DFT results

rVV10 run on MoTiW2Se8 (space group Cm, #8), point defect Zr_W (site 2 of 2), 1 in 4 (remark: doubtful: the cell may not be fully relaxed) finished: DOS near EF (about ±0.4 eV) = 0.615 states/eV per atom
GGA-PBEsol run on HfIrAl5 (space group P4/mmm), neutral Hf-on-Ir antisite, 56-atom cell finished: DOS near EF (about ±0.4 eV) = 0.383 states/eV per atom
r²SCAN run on Mn2HoSi2 (space group I4/mmm, #139), point defect Ge_Si, 25% Ge (remark: doubtful: the cell isn't fully relaxed) finished: DOS near EF (about ±0.4 eV) = 0.760 states/eV per atom, spin polarization near the Fermi level = -8.58 %, net magnetic moment of the simulation cell (spin only) = 9.129 μ_B, highest spin magnetic moment among all atomic sites = 4.039 μ_B
HSE run on Al2Ni3Ca (space group P6/mmm, #191), point defect Zr_Ca, 1 in 6 finished: DOS near EF (about ±0.4 eV) = 0.344 states/eV per atom
GGA-PBEsol run on NiAs-type AlAs (space group P63/mmc, #194), point defect Ge_Al, 1 in 24 finished: DOS near EF (about ±0.4 eV) = 0.258 states/eV per atom
r²SCAN run on RhScLaSi2 (space group I-4m2, #119), point defect Al_Si, 1 in 10 finished: DOS near EF (about ±0.4 eV) = 0.415 states/eV per atom
BEEF-vdW run on Nb2Cu4AlGa (space group P4/mmm) finished: DOS near EF (about ±0.4 eV) = 0.539 states/eV per atom, mixing enthalpy with respect to P4/mmm NbCu2Al and P4/mmm NbCu2Ga = 0.652 meV atom⁻¹
rev-vdW-DF2 run on PdBaP (space group P-6m2, #187), neutral point defect Ba_Pd, 24-atom cell (remark: doubtful) finished: DOS near EF (about ±0.4 eV) = 0.380 states/eV per atom
r²SCAN run on Sc2PAs (space group R-3m), Se substituting for P, 1 in 13 finished: DOS near EF (about ±0.4 eV) = 0.124 states/eV per atom
BLYP run on NbTi3C2N2 (space group Pm, #6), neutral point defect Nb_Ti (site 2 of 4), 32-atom cell finished: DOS near EF (about ±0.4 eV) = 0.368 states/eV per atom
r²SCAN run on Fe12CoGe3 (space group Pm-3m), neutral Ge-on-Fe antisite (site 1 of 3), 32-atom cell finished: DOS near EF (about ±0.4 eV) = 0.699 states/eV per atom, spin polarization near the Fermi level = -45.26 %, net magnetic moment of the simulation cell (spin only) = 57.45 μ_B, highest spin magnetic moment among all atomic sites = 2.817 μ_B
HSE run on PtNiSi (space group P4/nmm), Ge substituting for Si, 1 in 8 finished: DOS near EF (about ±0.4 eV) = 0.102 states/eV per atom
r²SCAN run on Ga3Co2V (space group P4/mmm, #123), point defect Hg_Ga (13-fold site), 1 in 12 finished: DOS near EF (about ±0.4 eV) = 0.587 states/eV per atom
LDA run on BiPd2La2 (space group P4/mbm, #127), neutral point defect v_La, 30-atom cell finished: DOS near EF (about ±0.4 eV) = 0.626 states/eV per atom
HSE run on Y6AsSe5 (space group C2/m, #12) finished: DOS near EF (about ±0.4 eV) = 0.373 states/eV per atom
HSE12s+SOC run on Sc2CS (space group P63/mmc), Sb substituting for S, 1 in 8 finished: DOS near EF (about ±0.4 eV) = 0.076 states/eV per atom